DFT results

RPBE predicts that Si at the Σ5 (310)[001] symmetric tilt grain boundary in fcc Cu (one solute atom per 0.81 nm²) (remark: only its sign in r2SCAN was checked against measurements) has a Rice-Wang change in the work of separation per solute atom (negative if embrittling) (solute at its most stable site on either fracture surface) of 0.01 eV.
RPBE gives Cu segregated at the Σ9 (221)[11̄0] symmetric tilt grain boundary in bcc Mo (1 solute atom per 0.89 nm²) (remark: only its sign in r2SCAN was checked against measurements) a Rice-Wang change in the work of separation per solute atom (negative if embrittling) (solute at its most stable site on either fracture surface) of -0.29 eV.